DFT results

At the LC-ωPBE-D3(BJ)/SMD//B3LYP-D4 level, the aqueous cleavage of the Si-O bond of Si(OH)3-OSiH3 (a cluster model of SiO2) by NH3 (3 further explicit waters, etchant at 1 mol/L, associative path) (remark: this method missed its lab check) shows a Gibbs free energy of the reactant complex relative to the separated reactants at 25 °C of 23.7 kJ mol⁻¹, a G(TS1) − G(separated reactants) for Si–N formation at 25 °C of 55.1 kJ mol⁻¹, a ΔG(INT) vs. separated reactants (adduct, 25 °C) of 41.0 kJ mol⁻¹, a ΔG_TS2 relative to the free reactants (Si-O breaking, T = 25 °C) of 115.3 kJ mol⁻¹ and a free energy of the product complex with respect to the isolated reactants at 25 °C of 78.6 kJ mol⁻¹. According to LC-ωPBE-D3(BJ)/SMD//B3LYP-D4, the cleavage of the Ge–O bond by aqueous HF₂⁻ in the Ge(OH)F₂-OGe(OH)₃ cluster model of GeO₂ (3 additional explicit water molecules, 1 M etchant, associative mechanism) (remark: this method missed its lab check) has a Gibbs free energy of the reactant complex relative to the separated reactants at 25 °C of 7.3 kJ mol⁻¹, a Gibbs energy of activation for TS1 measured from the separated reactants (Ge-F formation and H transfer, 25 °C) of 23.2 kJ mol⁻¹, a Gibbs free energy of the first intermediate (adduct) relative to the separated reactants at 25 °C of -31.9 kJ mol⁻¹, a relative Gibbs energy of TS2 (Ge-F formation and H transfer, 25 °C, separated reactants = 0) of -8.1 kJ mol⁻¹, a ΔG(IM2) relative to isolated reactants (adduct, T = 25 °C) of -44.2 kJ mol⁻¹ and a Gibbs free energy of TS3 (H transfer) relative to the separated reactants at 25 °C of -30.5 kJ mol⁻¹. According to ωB97M-V/SMD//B3LYP-D4, the aqueous cleavage of the Si-H bond of Si(SiH3)(OH)2-H (a cluster model of silicon) by F⁻ (3 further explicit waters, etchant at 1 mol/L, associative path) (remark: this method missed its lab check) has a Gibbs free energy of the reactant complex relative to the separated reactants at 25 °C of 15.4 kJ mol⁻¹, a G(TS1) − G(separated reactants) for Si–F formation at 25 °C of 32.5 kJ mol⁻¹, a Gibbs free energy of the first intermediate (adduct) relative to the separated reactants at 25 °C of 25.5 kJ mol⁻¹, a ΔG_TS2 relative to the free reactants (Si-H breaking, T = 25 °C) of 64.7 kJ mol⁻¹, a relative Gibbs energy ΔG of INT2 (bond cleaved, incoming group bound to the central atom, 25 °C, separated reactants as zero) of 60.5 kJ mol⁻¹ and a Gibbs free energy of TS3 (H transfer) relative to the separated reactants at 25 °C of 68.2 kJ mol⁻¹. According to ωB97M-V/SMD//B3LYP-D4, the aqueous cleavage of the Si-O bond of Si(CH3)3-OSiH3 (a cluster model of a low-k organosilicate) by acetic acid (3 additional explicit water molecules, 1 M etchant, associative mechanism) (remark: this method missed its lab check) has a Gibbs free energy of the reactant complex relative to the separated reactants at 25 °C of 25.5 kJ mol⁻¹, a G(TS1) − G(separated reactants) for Si–O formation at 25 °C of 115.3 kJ mol⁻¹, a ΔG(INT) vs. separated reactants (adduct, 25 °C) of 111.4 kJ mol⁻¹ and a free energy of the product complex with respect to the isolated reactants at 25 °C of 46.7 kJ mol⁻¹. According to r²SCAN-D4/SMD//B3LYP-D4, the aqueous cleavage of the Si-O bond of SiF2-O in the ring SiF2O(SiH2O)2 (a cluster model of strained SiO2) by HF with H3O⁺ (3 further explicit waters, etchant at 1 mol/L, its parts already together, associative path) (remark: this method missed its lab check) has a Gibbs free energy of the reactant complex relative to the separated reactants at 25 °C of 24.2 kJ mol⁻¹, a Gibbs energy of activation for TS1 measured from the separated reactants (Si-F formation and H transfer, 25 °C) of 60.5 kJ mol⁻¹, a Gibbs free energy of the first intermediate (adduct) relative to the separated reactants at 25 °C of 50.1 kJ mol⁻¹, a ΔG(IM2) relative to isolated reactants (adduct, T = 25 °C) of 37.6 kJ mol⁻¹ and a free energy of the product complex with respect to the isolated reactants at 25 °C of 13.0 kJ mol⁻¹. According to PBE0-D3(BJ)/SMD//B3LYP-D4, the aqueous oxidation of the Ge-Ge bond of GeH3-GeH3 (a cluster model of germanium) by peracetic acid (oxidation in a single elementary step, 1 molar etchant, 3 more waters included explicitly) (remark: this method missed its lab check) has a Gibbs free energy of the reactant complex relative to the separated reactants at 25 °C of 22.2 kJ mol⁻¹, a Gibbs energy of the transition state relative to the separated reactants (2 Ge-O bonds form, Ge-Ge breaks and O-O breaks, 25 °C) of 133.3 kJ/mol and a free energy of the product complex with respect to the isolated reactants at 25 °C of -320.5 kJ mol⁻¹. At the r²SCAN-D4/SMD//B3LYP-D4 level, Si–N bond cleavage in the silicon oxynitride cluster model Si(OSiH₃)(NH₂)₂-NHSiH₃ by HF in aqueous solution (3 additional explicit water molecules, 1 M etchant, associative mechanism) (remark: this method missed its lab check) shows a Gibbs free energy of the reactant complex relative to the separated reactants at 25 °C of 4.6 kJ mol⁻¹, a G(TS1) − G(separated reactants) for Si–F formation at 25 °C of 12.3 kJ mol⁻¹, a Gibbs free energy of the first intermediate (adduct) relative to the separated reactants at 25 °C of -44.3 kJ mol⁻¹, a Gibbs free energy change from the free reactants to the second transition state (formation of the Si–O bond and 2 hydrogen transfers) at 25 °C of 15.3 kJ mol⁻¹, a ΔG(IM2) relative to isolated reactants (adduct, T = 25 °C) of -66.2 kJ mol⁻¹ and a Gibbs energy of the third reaction intermediate (adduct) minus the summed Gibbs energies of the individual reactants at 25 °C of -31.4 kJ mol⁻¹. According to ωB97M-V/SMD//B3LYP-D4, the Si(NH₂)₂(OH)-NHSiH₃ + H₂SO₄ reaction in water (Si–N bond breaking, silicon nitride cluster model) (explicit solvation by 3 extra waters, 1 molar etchant in preassociated form, associative channel) (remark: this method missed its lab check) has a Gibbs free energy of the reactant complex relative to the separated reactants at 25 °C of -26.9 kJ mol⁻¹, a Gibbs energy of activation for TS1 measured from the separated reactants (Si-O formation and H transfer, 25 °C) of -17.7 kJ mol⁻¹, a Gibbs free energy of the first intermediate (adduct) relative to the separated reactants at 25 °C of -79.6 kJ mol⁻¹, a Gibbs free energy of TS2 (Si–O bond formation) relative to the separated reactants at 25 °C of -53.7 kJ mol⁻¹, a ΔG(IM2) relative to isolated reactants (adduct, T = 25 °C) of -68.4 kJ mol⁻¹ and a ΔG(TS3, Si–O cleavage + H transfer) vs. separated reactants at 25 °C of -57.1 kJ mol⁻¹. According to ωB97M-V/SMD//B3LYP-D4, Si–F bond cleavage in SiH₃-F by OH⁻ in aqueous solution (3 additional explicit water molecules, 1 M etchant, associative mechanism) (remark: this method missed its lab check) has a Gibbs free energy of the reactant complex relative to the separated reactants at 25 °C of 30.9 kJ mol⁻¹, a ΔG(INT) vs. separated reactants (adduct, 25 °C) of -22.4 kJ mol⁻¹, a ΔG_TS2 relative to the free reactants (Si-F breaking, T = 25 °C) of -11.7 kJ mol⁻¹ and a free energy of the product complex with respect to the isolated reactants at 25 °C of -32.4 kJ mol⁻¹. According to LC-ωPBE-D3(BJ)/SMD//B3LYP-D4, the Al-O hydrolysis step in acidic wet etching of Al₂O₃ (modeled by the AlF₂(H₂O)-OAl(OH)₂(H₂O) cluster) with aqueous H₃O⁺ (3 extra explicit H2O, [etchant] = 1 M, hydrolysis pathway) (remark: this method missed its lab check; includes the metal's uptake of water; the metal may hold too few waters; forms with a further bridge, which can be much lower, were left out) has a Gibbs free energy of the reactant complex relative to the separated reactants at 25 °C of -34.5 kJ mol⁻¹, a free energy barrier to Al–O bond breaking measured from the isolated reactants at 25 °C of 19.7 kJ mol⁻¹ and a free energy of the product complex with respect to the isolated reactants at 25 °C of -9.4 kJ mol⁻¹. At the r²SCAN-D4/SMD//B3LYP-D4 level, the NH₂O⁻-induced splitting of the Si–N bond of the water-solvated silicon nitride cluster Si(NH₂)₂F-NHSiH₃ (3 additional explicit water molecules, 1 M etchant, associative mechanism) (remark: this method missed its lab check) shows a Gibbs free energy of the reactant complex relative to the separated reactants at 25 °C of 14.2 kJ mol⁻¹, a G(TS1) − G(separated reactants) for Si–O formation at 25 °C of 43.3 kJ mol⁻¹, a Gibbs free energy of the first intermediate (adduct) relative to the separated reactants at 25 °C of -16.0 kJ mol⁻¹, a Gibbs energy ΔG of transition state 2 (transfer of hydrogen) relative to the infinitely separated reactants at 25 °C of -7.7 kJ mol⁻¹, a ΔG(IM2) relative to isolated reactants (adduct, T = 25 °C) of -20.0 kJ mol⁻¹ and a Gibbs free energy of TS3 (Si-O bond formation) relative to the separated reactants at 25 °C of 34.1 kJ mol⁻¹. According to PBE0-D3(BJ)/SMD//B3LYP-D4, NH₃-mediated hydrolytic Ge–Ge scission of GeH₂(GeH₃)-GeH₃, a cluster model for germanium, in water (direct mechanism with no adduct intermediate, 3 additional explicit waters, etchant concentration 1 mol/L) (remark: this method missed its lab check) has a Gibbs free energy of the reactant complex relative to the separated reactants at 25 °C of 26.9 kJ mol⁻¹, a free energy at 25 °C of the bond-cleaved intermediate with a new group on the centre, relative to the isolated reactants of 113.6 kJ mol⁻¹, a Gibbs energy ΔG of transition state 2 (transfer of hydrogen) relative to the infinitely separated reactants at 25 °C of 133.0 kJ mol⁻¹ and a free energy of the product complex with respect to the isolated reactants at 25 °C of 50.2 kJ mol⁻¹. At the PBE0-D3(BJ)/SMD//B3LYP-D4 level, the aqueous cleavage of the B-O bond of B(OH)2-OSi(OH)3 (a cluster model of borosilicate glass) by H2F3⁻ (3 further explicit waters, etchant at 1 mol/L, associative path) (remark: this method missed its lab check) shows a Gibbs free energy of the reactant complex relative to the separated reactants at 25 °C of 2.4 kJ mol⁻¹, a Gibbs energy of activation for TS1 measured from the separated reactants (B-F formation and H transfer, 25 °C) of 37.0 kJ mol⁻¹, a Gibbs free energy of the first intermediate (adduct) relative to the separated reactants at 25 °C of 6.0 kJ mol⁻¹, a ΔG(IM2) relative to isolated reactants (adduct, T = 25 °C) of 22.1 kJ mol⁻¹, a relative Gibbs energy of TS3 (B-O scission, 25 °C, separated reactants = 0) of 29.1 kJ mol⁻¹ and a free energy of the product complex with respect to the isolated reactants at 25 °C of -9.4 kJ mol⁻¹. According to LC-ωPBE-D3(BJ)/SMD//B3LYP-D4, the splitting of Zn(OH)(H₂O)₂-OSn(OH)₃ at the Zn-O linkage by aqueous HF etchant (cluster model for IGZO, ITO and other In, Ga, Zn or Sn oxides) (with 3 extra explicit water molecules and 1 M etchant, route where the new group first attaches to the metal) (remark: this method missed its lab check; includes the metal's uptake of water; the metal may hold too few waters; forms with a further bridge, which can be much lower, were left out) has a Gibbs free energy of the reactant complex relative to the separated reactants at 25 °C of -94.8 kJ mol⁻¹, a G(TS1) − G(separated reactants) for Zn–F formation at 25 °C of -74.9 kJ mol⁻¹, a free energy at 25 °C of the intermediate with the bond unbroken and a new non-aqua ligand on the metal centre, relative to the isolated reactants of -106.0 kJ mol⁻¹, a ΔG_TS2 relative to the free reactants (Zn-O breaking, T = 25 °C) of -61.6 kJ mol⁻¹ and a free energy of the product complex with respect to the isolated reactants at 25 °C of -84.3 kJ mol⁻¹. According to PBE0-D3(BJ)/SMD//B3LYP-D4, the aqueous cleavage of the Si-O bond of Si(OSiH3)F2-OSiH3 (a cluster model of SiO2) by water (helped by acetic acid) (3 further explicit waters, etchant at 1 mol/L, associative path) (remark: this method missed its lab check) has a Gibbs free energy of the reactant complex relative to the separated reactants at 25 °C of 30.5 kJ mol⁻¹, a G(TS1) − G(separated reactants) for Si–O formation at 25 °C of 50.1 kJ mol⁻¹, a Gibbs free energy of the first intermediate (adduct) relative to the separated reactants at 25 °C of 27.3 kJ mol⁻¹, a G_rel of the 2nd TS (2 H transfers, T = 25 °C, zero at isolated reactants) of 41.6 kJ mol⁻¹, a ΔG(IM2) relative to isolated reactants (adduct, T = 25 °C) of 31.2 kJ mol⁻¹ and a Gibbs free energy of TS3 (H transfer) relative to the separated reactants at 25 °C of 39.5 kJ mol⁻¹. At the LC-ωPBE-D3(BJ)/SMD//B3LYP-D4 level, the cleavage of the Si–O bond by aqueous F⁻ in the Si(OH)₃-OSi(OH)F₂ cluster model of SiO₂ (3 additional explicit water molecules, 1 M etchant, associative mechanism) (remark: this method missed its lab check) shows a Gibbs free energy of the reactant complex relative to the separated reactants at 25 °C of -4.2 kJ mol⁻¹, a G(TS1) − G(separated reactants) for Si–F formation at 25 °C of 37.5 kJ mol⁻¹, a ΔG(INT) vs. separated reactants (adduct, 25 °C) of 5.8 kJ mol⁻¹, a ΔG_TS2 relative to the free reactants (Si-O breaking, T = 25 °C) of 39.6 kJ mol⁻¹ and a free energy of the product complex with respect to the isolated reactants at 25 °C of 11.7 kJ mol⁻¹. At the ωB97M-V/SMD//B3LYP-D4 level, Si-O bond breaking by HF₂⁻ in the water-solvated Si(CH₃)(OH)₂-OSi(OH)₃ cluster model of a low-permittivity organosilicate (3 additional explicit water molecules, 1 M etchant, associative mechanism) (remark: this method missed its lab check) shows a Gibbs free energy of the reactant complex relative to the separated reactants at 25 °C of 3.5 kJ mol⁻¹, a Gibbs energy of activation for TS1 measured from the separated reactants (Si-F formation and H transfer, 25 °C) of 44.9 kJ mol⁻¹, a Gibbs free energy of the first intermediate (adduct) relative to the separated reactants at 25 °C of 44.2 kJ mol⁻¹, a ΔG(IM2) relative to isolated reactants (adduct, T = 25 °C) of 40.6 kJ mol⁻¹, a relative Gibbs energy of TS3 (Si-O scission, 25 °C, separated reactants = 0) of 43.4 kJ mol⁻¹ and a free energy of the product complex with respect to the isolated reactants at 25 °C of 2.2 kJ mol⁻¹. According to LC-ωPBE-D3(BJ)/SMD//B3LYP-D4, the oxidation of the Ge–Ge bond in the germanium cluster model Ge(OH)₃–GeH₃ by peracetic acid in aqueous solution (reactants plus 3 explicit H2O, etchant conc. 1 M, multistep oxidative route) (remark: this method missed its lab check) has a Gibbs free energy of the reactant complex relative to the separated reactants at 25 °C of 20.0 kJ mol⁻¹, a G(TS1) − G(separated reactants) for Ge–O formation at 25 °C of 78.4 kJ mol⁻¹, a ΔG(INT) vs. separated reactants (adduct, 25 °C) of 69.7 kJ mol⁻¹, a G_rel of TS2 (Ge–O formation, Ge–Ge and O–O scission, 25 °C, zero at isolated reactants) of 142.4 kJ mol⁻¹ and a free energy of the product complex with respect to the isolated reactants at 25 °C of -356.1 kJ mol⁻¹. At the ωB97M-V/SMD//B3LYP-D4 level, the aqueous cleavage of the Si-O bond of Si(OH)3-OAs(OH)2 (a cluster model of arsenic-doped oxide) by F⁻ (3 additional explicit water molecules, 1 M etchant, associative mechanism) (remark: this method missed its lab check) shows a Gibbs free energy of the reactant complex relative to the separated reactants at 25 °C of 12.4 kJ mol⁻¹, a G(TS1) − G(separated reactants) for Si–F formation at 25 °C of 40.0 kJ mol⁻¹, a ΔG(INT) vs. separated reactants (adduct, 25 °C) of 25.4 kJ mol⁻¹, a ΔG_TS2 relative to the free reactants (Si-O breaking, T = 25 °C) of 42.4 kJ mol⁻¹ and a free energy of the product complex with respect to the isolated reactants at 25 °C of 29.1 kJ mol⁻¹. According to LC-ωPBE-D3(BJ)/SMD//B3LYP-D4, the cleavage of the Ge–Si bond by HF in water for the GeH(GeH₃)₂-SiH₃ cluster model of SiGe (direct mechanism with no adduct intermediate, 3 additional explicit waters, etchant concentration 1 mol/L) (remark: this method missed its lab check) has a Gibbs free energy of the reactant complex relative to the separated reactants at 25 °C of 26.0 kJ mol⁻¹, a ΔG(separated reactants → TS, 25 °C) for concerted Ge–F formation, Ge–Si cleavage and H transfer of 201.0 kJ mol⁻¹ and a free energy of the product complex with respect to the isolated reactants at 25 °C of 30.5 kJ mol⁻¹. According to ωB97M-V/C-PCM//B3LYP-D4, the Ga-O bond-breaking step in the aqueous HCl etching of In, Ga, Zn or Sn oxide (e.g. IGZO or ITO, modeled by the Ga(OH)₂(H₂O)-OSn(OH)₃ cluster) (via initial addition of the incoming ligand to the metal, 1 M etchant as a preformed complex, 3 added explicit waters) (remark: this method missed its lab check; includes the metal's uptake of water; the metal may hold too few waters; forms with a further bridge, which can be much lower, were left out) has a Gibbs free energy of the reactant complex relative to the separated reactants at 25 °C of -108.3 kJ mol⁻¹, a Gibbs energy of activation for TS1 measured from the separated reactants (Ga-Cl formation and H transfer, 25 °C) of -92.8 kJ mol⁻¹, a free energy at 25 °C of the intermediate with the bond unbroken and a new non-aqua ligand on the metal centre, relative to the isolated reactants of -117.8 kJ mol⁻¹ and a free energy of the product complex with respect to the isolated reactants at 25 °C of -104.7 kJ mol⁻¹. According to LC-ωPBE-D3(BJ)/SMD//B3LYP-D4, the cleavage of the Si–N bond by HF in water for the Si(OH)₃-NHCH₃ cluster model of SiCN (3 additional explicit water molecules, 1 M etchant, associative mechanism) (remark: this method missed its lab check) has a Gibbs free energy of the reactant complex relative to the separated reactants at 25 °C of -8.9 kJ mol⁻¹, a G(TS1) − G(separated reactants) for Si–F formation at 25 °C of 3.6 kJ mol⁻¹, a ΔG(INT) vs. separated reactants (adduct, 25 °C) of -51.2 kJ mol⁻¹, a ΔG_TS2 relative to the free reactants (Si-N breaking, T = 25 °C) of -23.8 kJ mol⁻¹ and a free energy of the product complex with respect to the isolated reactants at 25 °C of -61.3 kJ mol⁻¹. At the r²SCAN-D4/SMD//B3LYP-D4 level, NH₃-assisted hydrolysis of the Ta–O bond in the Ta₂O₅ cluster model TaO(OH)₂-OTaO(OH)₂ in aqueous solution (3 extra explicit H2O, [etchant] = 1 M, hydrolysis pathway) (remark: this method missed its lab check; includes the metal's uptake of water; the metal may hold too few waters; forms with a further bridge, which can be much lower, were left out) shows a Gibbs free energy of the reactant complex relative to the separated reactants at 25 °C of -94.2 kJ mol⁻¹ and a free energy of the product complex with respect to the isolated reactants at 25 °C of -35.5 kJ mol⁻¹. At the ωB97M-V/SMD//B3LYP-D4 level, aqueous-phase hydrolytic cleavage of the Ge–F bond of Ge(OH)₃-F with H₃O⁺ as the acid (3 additional explicit water molecules, 1 M etchant, associative mechanism) (remark: this method missed its lab check; probably too high, as the hydronium must stay beside the bond) shows a Gibbs free energy of the reactant complex relative to the separated reactants at 25 °C of 32.3 kJ mol⁻¹, a G(TS1) − G(separated reactants) for Ge–O formation at 25 °C of 38.9 kJ mol⁻¹, a ΔG(INT) vs. separated reactants (adduct, 25 °C) of 33.0 kJ mol⁻¹, a Gibbs free energy of TS2 (Ge–F bond cleavage with 2 H transfers) relative to the separated reactants at 25 °C of 70.0 kJ mol⁻¹ and a free energy of the product complex with respect to the isolated reactants at 25 °C of 43.8 kJ mol⁻¹.